First-principles data

Al8SbAs7 (space group F-43m), Ge on Sb's site, an ordered alloy; DD-RSH-CAM (remark: this method missed its lab check); highest stable charge q: 0.00 e; lower limit of the stable charge states: -1 e
amorphous In-Ga-Zn oxide (In:Ga:Zn = 1:3:6), O atom (bonded to 1 In, 1 Ga and 2 Zn; 3.62 Å from the defect) at interstitial H (charge +1; as a hydroxyl; nearest metals Ga at 2.4 Å, Ga at 2.5 Å, Zn at 2.6 Å, Zn at 2.7 Å and Ga at 2.9 Å); DFT-r2SCAN (remark: not checked against measurements; a learned potential made the glass; without the cell's charged background, about 0.2 eV higher per unit of positive charge; with the core hole its sign may differ); initial-state contribution to the O 1s binding energy shift from the average over O atoms in the defect-free film: 0.31 eV; O 1s BE shift (initial state only, same atom, defective minus pristine): 0.10 eV